According to HSE06, InGaAl3Sb5 (R3m) (R3m order with 21% unlike pairs) (remark: doubtful: it includes the strain energy of another functional's geometry) has a configurational energy relative to the ordered R3m structure containing 14% unlike pairs of 0.060 meV/atom. According to vdW-DF2, Mg2ZnCdO4 (P1) (P1 order) has a ΔE relative to the C2/m configuration of 3.781 meV/atom.